First-principles data

## MgZrAu4 (Cmmm)
r²SCAN results
theoretical band gap in the presence of spin-orbit coupling: 0.00 eV

## Na3TcN3 (P21/c)
HSE06 results
theoretical energy gap: 2.4 eV